First-principles data

We ran r2SCAN on SrCa4Sn15 (P4/mmm) and found that its shortest Ca–Sn bond length is 3.34 Å, its Sn–Sn nearest-neighbor distance is 3.35 Å and its shortest Sr–Sn bond length is 3.37 Å.
When CrTi2Se6 (C2/m) is calculated with r2SCAN+rVV10, the shortest Ti–Se bond length is 2.49 Å and the shortest Cr–Se bond length is 2.51 Å.
When Sc3Bi2 (P4/m) is calculated with r2SCAN+rVV10, the shortest Sc–Bi bond length is 2.92 Å.
When MoFeNi2 (I-4m2) is calculated with r2SCAN, the shortest Fe–Ni bond length is 2.56 Å, the shortest Mo–Fe bond length is 2.56 Å and the shortest Mo–Ni bond length is 2.56 Å.
When Zr6In2ON (I4/mmm) is calculated with r2SCAN, the shortest Zr–N bond length is 2.19 Å, the shortest Zr–O bond length is 2.21 Å and the shortest Zr–In bond length is 3.11 Å.
We ran r2SCAN+U on Sr2LaMoO6 (C2/m) and found that its shortest Mo–O bond length is 1.92 Å, its shortest La–O bond length is 2.35 Å and its shortest Sr–O bond length is 2.54 Å.
When YScAu4 (P4/mmm) is calculated with r2SCAN, the Au–Au nearest-neighbor distance is 2.81 Å, the shortest Sc–Au bond length is 2.90 Å and the shortest Y–Au bond length is 3.00 Å.
When Ac3UO6Cl3 (P6_3/m) is calculated with r2SCAN, the shortest U–O bond length is 2.10 Å, the shortest Ac–O bond length is 2.53 Å and the shortest Ac–Cl bond length is 3.15 Å.
When Sc4Rh12P (Im-3m) is calculated with r2SCAN, the shortest Rh–P bond length is 2.19 Å, the Rh–Rh nearest-neighbor distance is 2.69 Å and the shortest Sc–Rh bond length is 2.82 Å.
When Ca3LaRh8 (R3m) is calculated with r2SCAN, the Rh–Rh nearest-neighbor distance is 2.66 Å, the shortest Ca–Rh bond length is 3.07 Å and the shortest La–Rh bond length is 3.13 Å.
When YAgZn3 (Cmcm) is calculated with r2SCAN, the shortest Ag–Zn bond length is 2.51 Å, the Zn–Zn nearest-neighbor distance is 2.52 Å and the shortest Y–Zn bond length is 3.08 Å.
We ran r2SCAN on Na3LiF4 (Cmmm) and found that its shortest Li–F bond length is 2.14 Å and its shortest Na–F bond length is 2.23 Å.
We ran r2SCAN+U on MgFeSnO4 (Imma) and found that its shortest Mg–O bond length is 2.00 Å, its shortest Sn–O bond length is 2.04 Å and its shortest Fe–O bond length is 2.13 Å.
When Na2Pb2MgO6 (C2/m) is calculated with r2SCAN, the shortest Mg–O bond length is 2.07 Å, the shortest Pb–O bond length is 2.18 Å and the shortest Na–O bond length is 2.40 Å.
We ran r2SCAN on PtAg (Pmmn) and found that its Ag–Ag nearest-neighbor distance is 2.76 Å and its Pt–Pt nearest-neighbor distance is 2.76 Å.
We ran r2SCAN on MnCuZn2 (Fm-3m) and found that its shortest Cu–Zn bond length is 2.58 Å and its shortest Mn–Zn bond length is 2.58 Å.